formula  space group  system  functional  result
HgCd₂BeTe₄  Pmn2₁, orthorhombic  -  G0W0 with spin-orbit coupling  calculated bandgap energy 1.59 eV
ZnAlAsSe  R3m, rhombohedral  -  r2SCAN+rVV10, without spin-orbit coupling, over all directions  effective mass of electrons 0.15 mₑ
aluminum arsenate (AlAsO₄)  P2/c, monoclinic  (110) slab  r²SCAN  surface formation energy 1.29 J m⁻²
LiTa3O8  C2/c  -  r²SCAN  K_0 120 GPa
Ag3In2AlO6  C2/m  -  r²SCAN  mass density 6.99 g/cm^3; energy relative to competing phases 27 meV atom⁻¹; atomisation energy per atom 4.37 eV atom⁻¹
CuGe₂O₅  Pnma, orthorhombic  -  HSE06  formation enthalpy -1.47 eV atom⁻¹
gadolinium tungstate (Gd₂W₃O₁₂)  P2₁3, cubic  -  HSE06  calculated E_g^dir 6.32 eV
InGaTe₅  I-4, tetragonal  -  r2SCAN+rVV10  formation enthalpy -0.29 eV atom⁻¹
nickel dioxide (NiO₂)  Fd-3m, cubic  temperature: 300  r2SCAN+U  largest principal value of the r2SCAN+U BTE lattice thermal conductivity tensor at room temperature 96.00 W/mK; average κ_L at room temperature without isotope scattering (r2SCAN+U, phonon BTE) 106.66 W/mK; four-phonon scattering fraction for heat-carrying modes at room temperature from the Boltzmann transport equation with r2SCAN+U 2.0 %; thermal-conductivity-weighted median phonon mean free path Λ_50 at room temperature (Boltzmann transport, r2SCAN with Hubbard U) 198.7 nm; κ_L along a at room temperature (BTE, r2SCAN+U) 96.00 W/mK; r2SCAN+U phonon thermal conductivity in the b direction at room temperature from the Boltzmann transport equation 96.00 W/mK
Nb₅Zn₂Si  I4/mcm, tetragonal  -  r²SCAN  mass density 7.91 g/cm^3; energy relative to competing phases 31 meV atom⁻¹; atomisation energy per atom 5.26 eV atom⁻¹; electronic density of states at the Fermi level N(E_F) 0.42 per eV per atom
CsLaS2  R-3m  -  an optimally tuned hybrid (PBE-based)  SR exact-exchange weight from optimal tuning 31.4 %; position variance ⟨r²⟩ − ⟨r⟩² of the tuning Wannier function 2.70 Å²
HgZnSe₂  Pna2₁, orthorhombic  -  HSE06+D3  calculated bandgap energy 1.13 eV
LiGaS2  I-42d  (101) surface  r2SCAN+rVV10  surface formation energy 0.73 J m⁻²
Be₂GaF₇  R-3, rhombohedral  -  r²SCAN  modulus of elasticity in shear 27 GPa; Young modulus 61 GPa
TaVSi  Pnma, orthorhombic  -  r²SCAN  modulus of elasticity in shear 131 GPa; Young modulus 328 GPa
CuGaCOCl₄  P-1, triclinic  -  r2SCAN+D4  net spin moment 0.00 μB per atom